Calculated properties

[r2SCAN+SOC] SnSb3 (R-3m), (10-11) surface, 12.3 Å film: vacuum work function = 4.34 eV
[HISS] Mo1 Nb2 Ni1(110) slab (P4/mmm, No. 123), 9.1 Å thick film: vacuum work function = 4.47 eV
[HSE12s] Pd4 Pt5 Ru1(110) slab (P4/mmm, No. 123), 3.9 Å thick film: vacuum work function = 5.43 eV
[DFT-r2SCAN] Mg2NbPd3 (P4/mmm), (110) surface, 6.2 Å film: vacuum work function = 4.08 eV